Simulation summary

Compound	Space group	System	Theory	Remark	Ionisation energy [eV]
AcBr2I(0 1 0) slab	Cmcm, no. 63	12.2 Å thick film	TASK	-	6.94
Ga2In3PSb4(11-20) slab	R3m, no. 160	6.6 Å thick film	DFT-r2SCAN	-	4.97
Ga3NPAs(0 1 0) slab	Imm2, no. 44	5.5 Å thick film	AM05	-	4.62
Pt3TeS5	-	two-dimensional (2D) nanosheet	DFT-PBEsol	doubtful	5.38
SnGe (tin germanide)	P63/mmc, no. 194	(10-10) facet, 11.2 Å thick hydrogen-passivated film	HSEsol	doubtful: this k-mesh is coarse for a metal	4.69
Sn3S3Se2Te	Cm	sheet, 1 layer	HSE06+D3	doubtful	6.03
Pb2CaO2Cl2	C2/m, no. 12	two-dimensional (2D) nanosheet, 2-layer stack	DFT-HSE06	-	6.67
InGaP2 (indium gallium phosphide)	R-3m, no. 166	(11-20) facet, 9.9 Å thick film	DFT (LDA)	-	5.00